First-principles data

formula & method & remark & distance to the nearest Rh atom (at the step's foot) [Å] & Bader charge (at the step's foot) [e] & magnitude of its Hirshfeld spin moment (at the step's foot) [μB] \\
\hline
one adsorbed ruthenium atom at a step with a triangular microfacet (B type) on the (111) surface of rhodium & PBEsol & the adatom is metastable, as it's lower once it enters or rearranges the surface; functionals disagree on its spin & 2.47 & 0.16 & 0.76 \\